Calculations on C<sub>32</sub>H<sub>32</sub>N<sub>2</sub>O<sub>4</sub>Zn (space group C2) with r2SCAN+rVV10 yield a carbon 2p occupation number per atom of 2.8, a centroid of the occupied C 2p PDOS (E<sub>VBM</sub> = 0) of -5.43 eV, an oxygen 2p occupation number per atom of 4.5 and a centroid of the occupied O 2p PDOS (E<sub>VBM</sub> = 0) of -4.49 eV.

Calculations on theta-Al<sub>2</sub>O<sub>3</sub> with r2SCAN yield a ΔE(VB1–VB2) of 0.62 eV.

With r2SCAN, we obtain for CuScOSe (space group P222<sub>1</sub>) a hole mass parallel to the c-axis of 0.76 m0, a hole eff. mass (a direction) of 1.0 m0 and a m*<sub>h</sub>,b of 3.4 m0.

Calculations on CaY<sub>3</sub>Pd<sub>4</sub> (space group P4/mmm) with r2SCAN yield a product of resistivity and electron mean free path along the least favourable axis of 11.4 ×10⁻¹⁶ Ω m².